Simulation summary

Within r2SCAN meta-GGA, 3R-ScAgO2 is found to have a lattice thermal conductivity along a at 300 K by the Boltzmann equation in r2SCAN of 21.08 W/(m K), a lattice thermal conductivity along b at 300 K by the Boltzmann equation in r2SCAN of 21.08 W/(m K), a lattice thermal conductivity along c at 300 K by the Boltzmann equation in r2SCAN of 27.54 W/(m K), a free path beyond which half of the heat is carried at 300 K by the Boltzmann equation in r2SCAN of 44.2 nm, a mean lattice thermal conductivity with one isotope of each element at 300 K by the Boltzmann equation in r2SCAN of 23.36 W/(m K) and a share of the heat-carrying phonons' scattering that is by four-phonon collisions at 300 K by the Boltzmann equation in r2SCAN of 16.7 %.
Within r2SCAN meta-GGA, ZrIrBi (F-43m) is found to have a lattice thermal conductivity along a at 300 K by the Boltzmann equation in r2SCAN of 12.53 W/(m K), a lattice thermal conductivity along b at 300 K by the Boltzmann equation in r2SCAN of 12.53 W/(m K), a lattice thermal conductivity along c at 300 K by the Boltzmann equation in r2SCAN of 12.53 W/(m K), a free path beyond which half of the heat is carried at 300 K by the Boltzmann equation in r2SCAN of 71.7 nm, a mean lattice thermal conductivity with one isotope of each element at 300 K by the Boltzmann equation in r2SCAN of 12.65 W/(m K) and a share of the heat-carrying phonons' scattering that is by four-phonon collisions at 300 K by the Boltzmann equation in r2SCAN of 3.9 %.
Within r²SCAN+rVV10, monoclinic SnZnCu2Te3Se (Cm) (remark: without scattering by electrons) is found to have a lattice thermal conductivity along a at 300 K by the Boltzmann equation in r2SCAN of 8.32 W/(m K), a lattice thermal conductivity along b at 300 K by the Boltzmann equation in r2SCAN of 8.15 W/(m K), a lattice thermal conductivity along c at 300 K by the Boltzmann equation in r2SCAN of 7.72 W/(m K), a mean lattice thermal conductivity with one isotope of each element at 300 K by the Boltzmann equation in r2SCAN of 8.06 W/(m K) and a lattice thermal conductivity in its best direction at 300 K by the Boltzmann equation in r2SCAN of 8.33 W/(m K).
alpha-Al2O3 was studied in r2SCAN meta-GGA, where its lattice thermal conductivity along a at 300 K by the Boltzmann equation in r2SCAN equals 34.67 W/(m K), its lattice thermal conductivity along b at 300 K by the Boltzmann equation in r2SCAN equals 34.67 W/(m K), its lattice thermal conductivity along c at 300 K by the Boltzmann equation in r2SCAN equals 38.19 W/(m K), its free path beyond which half of the heat is carried at 300 K by the Boltzmann equation in r2SCAN equals 49.4 nm, its mean lattice thermal conductivity with one isotope of each element at 300 K by the Boltzmann equation in r2SCAN equals 35.90 W/(m K) and its share of the heat-carrying phonons' scattering that is by four-phonon collisions at 300 K by the Boltzmann equation in r2SCAN equals 3.0 %. Experimentally, it has a thermal conductivity of 0.3 W/(cm K) (corundum, in the basal plane, 298 K) and a thermal conductivity of 0.42 W/(cm K) (sapphire, single crystal, along c).
cubic In2CdS4 (Fd-3m) was studied in r²SCAN+rVV10, where its lattice thermal conductivity along a at 300 K by the Boltzmann equation in r2SCAN equals 6.18 W/(m K), its lattice thermal conductivity along b at 300 K by the Boltzmann equation in r2SCAN equals 6.18 W/(m K), its lattice thermal conductivity along c at 300 K by the Boltzmann equation in r2SCAN equals 6.18 W/(m K), its free path beyond which half of the heat is carried at 300 K by the Boltzmann equation in r2SCAN equals 160.4 nm, its mean lattice thermal conductivity with one isotope of each element at 300 K by the Boltzmann equation in r2SCAN equals 6.20 W/(m K) and its share of the heat-carrying phonons' scattering that is by four-phonon collisions at 300 K by the Boltzmann equation in r2SCAN equals 9.1 %.
Within r2SCAN meta-GGA, orthorhombic Mg2NaF5 (Cmcm) is found to have a lattice thermal conductivity along a at 300 K by the Boltzmann equation in r2SCAN of 5.85 W/(m K), a lattice thermal conductivity along b at 300 K by the Boltzmann equation in r2SCAN of 3.82 W/(m K), a lattice thermal conductivity along c at 300 K by the Boltzmann equation in r2SCAN of 4.73 W/(m K), a free path beyond which half of the heat is carried at 300 K by the Boltzmann equation in r2SCAN of 9.9 nm, a mean lattice thermal conductivity with one isotope of each element at 300 K by the Boltzmann equation in r2SCAN of 4.81 W/(m K) and a share of the heat-carrying phonons' scattering that is by four-phonon collisions at 300 K by the Boltzmann equation in r2SCAN of 13.7 %.
perovskite CrScO3 was studied in r2SCAN meta-GGA (remark: without scattering by spins), where its lattice thermal conductivity along a at 300 K by the Boltzmann equation in r2SCAN equals 7.12 W/(m K), its lattice thermal conductivity along b at 300 K by the Boltzmann equation in r2SCAN equals 6.11 W/(m K), its lattice thermal conductivity along c at 300 K by the Boltzmann equation in r2SCAN equals 5.38 W/(m K), its mean lattice thermal conductivity with one isotope of each element at 300 K by the Boltzmann equation in r2SCAN equals 6.24 W/(m K) and its lattice thermal conductivity in its best direction at 300 K by the Boltzmann equation in r2SCAN equals 7.12 W/(m K).
Within r²SCAN+D4, monoclinic Al2GaTe3 (C2/m) is found to have a lattice thermal conductivity along a at 300 K by the Boltzmann equation in r2SCAN of 1.85 W/(m K), a lattice thermal conductivity along b at 300 K by the Boltzmann equation in r2SCAN of 12.72 W/(m K), a lattice thermal conductivity along c at 300 K by the Boltzmann equation in r2SCAN of 2.65 W/(m K), a share of the heat-carrying phonons' scattering that is by four-phonon collisions at 300 K by the Boltzmann equation in r2SCAN of 9.0 %, a free path beyond which half of the heat is carried at 300 K by the Boltzmann equation in r2SCAN of 64.3 nm and a mean lattice thermal conductivity with one isotope of each element at 300 K by the Boltzmann equation in r2SCAN of 6.30 W/(m K).
Within r²SCAN+rVV10, LiMn3Cl8 (C2/m) (remark: without scattering by electrons or spins) is found to have a lattice thermal conductivity along a at 300 K by the Boltzmann equation in r2SCAN of 1.93 W/(m K), a lattice thermal conductivity along b at 300 K by the Boltzmann equation in r2SCAN of 2.27 W/(m K), a lattice thermal conductivity along c at 300 K by the Boltzmann equation in r2SCAN of 1.24 W/(m K), a mean lattice thermal conductivity with one isotope of each element at 300 K by the Boltzmann equation in r2SCAN of 1.67 W/(m K) and a lattice thermal conductivity in its best direction at 300 K by the Boltzmann equation in r2SCAN of 2.27 W/(m K).
Within r2SCAN meta-GGA, monoclinic TaNdCa2O6 (Pc) is found to have a lattice thermal conductivity along a at 300 K by the Boltzmann equation in r2SCAN of 1.85 W/(m K), a lattice thermal conductivity along b at 300 K by the Boltzmann equation in r2SCAN of 1.73 W/(m K), a lattice thermal conductivity along c at 300 K by the Boltzmann equation in r2SCAN of 1.85 W/(m K), a free path beyond which half of the heat is carried at 300 K by the Boltzmann equation in r2SCAN of 24.5 nm, a mean lattice thermal conductivity with one isotope of each element at 300 K by the Boltzmann equation in r2SCAN of 1.83 W/(m K) and a share of the heat-carrying phonons' scattering that is by four-phonon collisions at 300 K by the Boltzmann equation in r2SCAN of 21.1 %.
Within r²SCAN+rVV10, tetragonal ordered Mg0.5Hg0.25Zn0.25S (I-42m) is found to have a lattice thermal conductivity along a at 300 K by the Boltzmann equation in r2SCAN of 4.03 W/(m K), a lattice thermal conductivity along b at 300 K by the Boltzmann equation in r2SCAN of 4.03 W/(m K), a lattice thermal conductivity along c at 300 K by the Boltzmann equation in r2SCAN of 2.80 W/(m K), a free path beyond which half of the heat is carried at 300 K by the Boltzmann equation in r2SCAN of 18.6 nm, a mean lattice thermal conductivity with one isotope of each element at 300 K by the Boltzmann equation in r2SCAN of 3.69 W/(m K) and a share of the heat-carrying phonons' scattering that is by four-phonon collisions at 300 K by the Boltzmann equation in r2SCAN of 26.6 %.
Within r²SCAN+rVV10, monoclinic ordered Sc2Te2.5S0.5 (C2/m) (remark: without scattering by electrons; metallic, and in good metals electrons carry most of the heat; the lattice part leaves out scattering by electrons, so may be too high) is found to have a lattice thermal conductivity along a at 300 K by the Boltzmann equation in r2SCAN of 2.16 W/(m K), a lattice thermal conductivity along b at 300 K by the Boltzmann equation in r2SCAN of 3.60 W/(m K), a lattice thermal conductivity along c at 300 K by the Boltzmann equation in r2SCAN of 1.67 W/(m K), a mean lattice thermal conductivity with one isotope of each element at 300 K by the Boltzmann equation in r2SCAN of 2.51 W/(m K) and a lattice thermal conductivity in its best direction at 300 K by the Boltzmann equation in r2SCAN of 3.60 W/(m K).
Within r²SCAN+rVV10, orthorhombic inverse perovskite Sr3SiO is found to have a lattice thermal conductivity along a at 300 K by the Boltzmann equation in r2SCAN of 2.77 W/(m K), a lattice thermal conductivity along b at 300 K by the Boltzmann equation in r2SCAN of 2.72 W/(m K), a lattice thermal conductivity along c at 300 K by the Boltzmann equation in r2SCAN of 2.87 W/(m K), a free path beyond which half of the heat is carried at 300 K by the Boltzmann equation in r2SCAN of 7.4 nm, a mean lattice thermal conductivity with one isotope of each element at 300 K by the Boltzmann equation in r2SCAN of 2.81 W/(m K) and a share of the heat-carrying phonons' scattering that is by four-phonon collisions at 300 K by the Boltzmann equation in r2SCAN of 14.6 %.
monoclinic Ta2CoZn2O8 (C2/c) was studied in r2SCAN meta-GGA (remark: without scattering by spins), where its lattice thermal conductivity along a at 300 K by the Boltzmann equation in r2SCAN equals 3.26 W/(m K), its lattice thermal conductivity along b at 300 K by the Boltzmann equation in r2SCAN equals 3.45 W/(m K), its lattice thermal conductivity along c at 300 K by the Boltzmann equation in r2SCAN equals 5.12 W/(m K), its mean lattice thermal conductivity with one isotope of each element at 300 K by the Boltzmann equation in r2SCAN equals 3.96 W/(m K) and its lattice thermal conductivity in r2SCAN at 300 K in the best direction equals 5.13 W/(m K).
Within r2SCAN meta-GGA, triclinic Na4GeO4 (P-1) is found to have a lattice thermal conductivity along a at 300 K by the Boltzmann equation in r2SCAN of 3.37 W/(m K), a lattice thermal conductivity along b at 300 K by the Boltzmann equation in r2SCAN of 3.46 W/(m K), a lattice thermal conductivity along c at 300 K by the Boltzmann equation in r2SCAN of 3.49 W/(m K), a free path beyond which half of the heat is carried at 300 K by the Boltzmann equation in r2SCAN of 18.5 nm, a mean lattice thermal conductivity with one isotope of each element at 300 K by the Boltzmann equation in r2SCAN of 3.42 W/(m K) and a share of the heat-carrying phonons' scattering that is by four-phonon collisions at 300 K by the Boltzmann equation in r2SCAN of 7.7 %.
Within r2SCAN meta-GGA, Li2CaGeO4 (I-42m) is found to have a lattice thermal conductivity along a at 300 K by the Boltzmann equation in r2SCAN of 8.84 W/(m K), a lattice thermal conductivity along b at 300 K by the Boltzmann equation in r2SCAN of 8.84 W/(m K), a lattice thermal conductivity along c at 300 K by the Boltzmann equation in r2SCAN of 5.70 W/(m K), a free path beyond which half of the heat is carried at 300 K by the Boltzmann equation in r2SCAN of 22.1 nm, a mean lattice thermal conductivity with one isotope of each element at 300 K by the Boltzmann equation in r2SCAN of 7.95 W/(m K) and a share of the heat-carrying phonons' scattering that is by four-phonon collisions at 300 K by the Boltzmann equation in r2SCAN of 12.1 %.